{"formula": "Sn6V6Y", "sg": "P6/mmm", "case": "(0001) face", "xc": "RPA, on RPBE's structures", "adsorption energy of CO in the RPA [eV]": -1.48}